With r2SCAN+SOC, we obtain for Ca₂ZnPN in P2₁/m a valence spin splitting of 0.00 meV, a valence spin splitting coefficient α of 0.00 eV Å, a conduction spin splitting of 0.00 meV and a conduction spin splitting coefficient α of 0.00 eV Å. Calculations on RbTlAg₂Cl₄ in I222 with r2SCAN+SOC yield a valence spin splitting of 0.00 meV and a conduction spin splitting of 0.00 meV. With r2SCAN+SOC, we obtain for Ba₂Ta₂O₇ in Cmcm a valence spin splitting of 0.00 meV, a valence spin splitting coefficient α of 0.00 eV Å, a conduction split off energy of 0.37 eV, a conduction spin splitting of 0.00 meV and a conduction spin splitting coefficient α of 0.00 eV Å. With r2SCAN+SOC, we obtain for C₈H₁₁N₄NaO₈ in P1̄ a valence spin splitting of 0.00 meV, a valence spin splitting coefficient α of 0.00 eV Å, a conduction spin splitting of 0.00 meV and a conduction spin splitting coefficient α of 0.00 eV Å. With r2SCAN+SOC, we obtain for Li4AuI5 in R3m a valence spin splitting of 0.00 meV, a conduction spin splitting of 4 meV and a conduction spin splitting coefficient α of 0.30 eV Å. With r2SCAN+SOC, we obtain for BaCu2P2Se6 in P-1 a valence spin splitting of 0.00 meV, a valence spin splitting coefficient α of 0.00 eV Å, a conduction spin splitting of 0.00 meV and a conduction spin splitting coefficient α of 0.00 eV Å. With r2SCAN+SOC, we obtain for Na₂AuNpO₆ in C2/m a valence spin splitting of 0.00 meV, a valence spin splitting coefficient α of 0.00 eV Å, a conduction spin splitting of 0.00 meV and a conduction spin splitting coefficient α of 0.00 eV Å. Calculations on CuSc₂InS₄ in Cmcm with r2SCAN+SOC yield a valence spin splitting of 0.00 meV, a valence spin splitting coefficient α of 0.00 eV Å, a conduction spin splitting of 0.00 meV and a conduction spin splitting coefficient α of 0.00 eV Å. With r2SCAN+SOC, we obtain for Cd₂SbAt in I4̄2d a valence spin splitting of 1 meV, a valence spin splitting coefficient α of 0.23 eV Å, a conduction spin splitting of 1 meV and a conduction spin splitting coefficient α of 0.22 eV Å. Calculations on Ba₄Ir₃NbO₁₂ in R3̄m with r2SCAN+SOC yield a valence spin splitting of 0.00 meV, a valence spin splitting coefficient α of 0.00 eV Å, a conduction spin splitting of 0.00 meV and a conduction spin splitting coefficient α of 0.00 eV Å. With r2SCAN+SOC, we obtain for Tl₂BeSnF₆ in P1 a valence spin splitting of 6 meV and a conduction spin splitting of 210 meV. With r2SCAN+SOC, we obtain for K₃Ag₃P₂ in R3̄m a valence spin splitting of 0.00 meV, a valence spin splitting coefficient α of 0.00 eV Å, a conduction spin splitting of 0.00 meV and a conduction spin splitting coefficient α of 0.00 eV Å.